Calculated properties

[HSE06 hybrid DFT] rutile GeO2, chlorine-on-oxygen substitution, in the q = +1 charge state: distance from Cl to Ge (the nearest Ge) = 2.17 Å, distance from Cl to Ge (the 2nd to 3rd nearest Ge) = 2.18 Å